Computed values

Ta2Zr3 (Fmmm) by HSE06 -> computed E_gap 0.00 eV
MoNi2Pt (I4/mmm) by r2SCAN -> ab-plane ρ × λ 6.507 10⁻¹⁶ Ω m², (ρλ)_c 25.50 10⁻¹⁶ Ω m², relative total energy (I-4m2 phase taken as zero) 58.74 meV/atom